Computed values

Crystal	Symmetry	Method	ρ [g/cm3]	Mean NN distance [Å]	a-axis length [Å]	Cell parameter along the c axis [Å]	First-shell ⟨d⟩ at the Hf site [Å]
Hf3Si4C3Ge4	R3m	r2SCAN+rVV10	6.904	2.180	3.282	75.37	2.823